Compound; Case; Method; Remark; Result
a free-standing (111) film of 5 cation layers cut from cubic P-43m ZrO2; at -3% biaxial strain, bare, held to its symmetry; r2SCAN+rVV10; "not checked against measurements; keeps its phase only while its symmetry is held"; "average nearest-neighbour bond length in cation plane 1 starting from the polarisation's positive face 2.176 Å; average nearest-neighbour bond length in cation plane 2 starting from the polarisation's positive face 2.160 Å; average nearest-neighbour bond length in cation plane 3 starting from the polarisation's positive face 2.164 Å; average nearest-neighbour bond length in cation plane 4 starting from the polarisation's positive face 2.163 Å; average nearest-neighbour bond length in cation plane 5 starting from the polarisation's positive face 2.169 Å"
free-standing (011) slab of monoclinic (P21/c) Hf0.5Zr0.5O2 with 8 cation layers; Hf and Zr in alternate planes, with 3 H2O taken up on each face per 38 Å² cell; r2SCAN+rVV10; "not checked against measurements; sensitive to the arrangement of H"; "bond length averaged over cation layer 1 counting inward from the surface with the higher vacuum level E_vac 2.131 Å; bond length averaged over cation layer 2 counting inward from the surface with the higher vacuum level E_vac 2.122 Å; bond length averaged over cation layer 3 counting inward from the surface with the higher vacuum level E_vac 2.130 Å; bond length averaged over cation layer 4 counting inward from the surface with the higher vacuum level E_vac 2.128 Å; bond length averaged over cation layer 5 counting inward from the surface with the higher vacuum level E_vac 2.127 Å; bond length averaged over cation layer 6 counting inward from the surface with the higher vacuum level E_vac 2.130 Å"
polar o-phase (Pca21) HfO2 (001) film with 6 layers of metal ions and vacuum on both sides; polar axis c, with 1 × (O replaced by NH) on each face per 26 Å² cell, faces named by its polarization as cut; r2SCAN+rVV10; "not checked against measurements; the film left that phase as it relaxed, and what it became depends on the search"; "average nearest-neighbour bond length in cation plane 1 starting from the polarisation's positive face 2.073 Å; average nearest-neighbour bond length in cation plane 2 starting from the polarisation's positive face 2.116 Å; average nearest-neighbour bond length in cation plane 3 starting from the polarisation's positive face 2.120 Å; average nearest-neighbour bond length in cation plane 4 starting from the polarisation's positive face 2.120 Å; average nearest-neighbour bond length in cation plane 5 starting from the polarisation's positive face 2.116 Å; average nearest-neighbour bond length in cation plane 6 starting from the polarisation's positive face 2.073 Å"